Calculated properties

Compound	Symmetry	Theory	R2SCAN gap without the coupling [eV]	observed
ZnC<sub>2</sub>O<sub>4</sub>	P2<sub>1</sub>/c	r²SCAN	3.73	-
TlAcI<sub>4</sub>	C2/m	r²SCAN	2.70	-
Cs<sub>2</sub>PdBrCl<sub>3</sub>	Amm2	r²SCAN	1.85	-
KPaN2	R-3m	r²SCAN	2.13	-
C<sub>5</sub>H<sub>10</sub>N<sub>7</sub>NaO<sub>2</sub>	P-1	r²SCAN	5.35	-
Ta<sub>2</sub>Se<sub>9</sub>	P-1	r²SCAN	0.69	-
C<sub>10</sub>H<sub>9</sub>Cl<sub>2</sub>N<sub>3</sub>O<sub>5</sub>	P-1	r²SCAN	1.28	-
Na<sub>3</sub>SbO<sub>3</sub>	I-43m	r²SCAN	3.41	-
LiBa<sub>2</sub>AlO<sub>4</sub>	P2<sub>1</sub>/m	r²SCAN	4.23	-
TlSrSeBr	R3m	r²SCAN	2.84	-
Sr<sub>2</sub>Ag<sub>2</sub>TeSF<sub>2</sub>	P4mm	r²SCAN	1.45	-
BaSbAsO<sub>6</sub>	P312	r²SCAN	3.90	-
K2Zn5P4	Cmcm	r²SCAN	1.13	-
LiTl<sub>3</sub>F<sub>6</sub>	Fm-3m	r²SCAN	3.53	-
Al<sub>2</sub>O<sub>3</sub>	C2/c	r²SCAN	5.76	Al2O3 (α, corundum, R-3c): band gap 8.75 eV
Rb2CdTiS4	Pmmn	r²SCAN	2.11	-